| Formula | Space group | Case | Theory | Remark | Highest Γ-point phonon frequency [1/cm] |
|---|---|---|---|---|---|
| orthorhombic Hg7O3Cl2 | Pbcm | (001) in-plane biaxial strain of +1% | GGA-PBEsol | without LO-TO splitting | 556 |